SrCaIr₂Si₂ (P4mm, No. 99), neutral Si vacancy defect (Vac_Si) (site 1 of 2), 24-site supercell, all Δμ = 0 relative to the elemental phases by r2SCAN-L (remark: doubtful: it includes the strain energy of another functional's geometry) -> formation energy 2.85 eV
Rh₃CuAl₂ (P4/mmm, No. 123), neutral Cu vacancy defect (Vac_Cu), 24-site supercell, all Δμ = 0 relative to the elemental phases by HSE06 (remark: doubtful: it includes the strain energy of another functional's geometry) -> formation energy 1.81 eV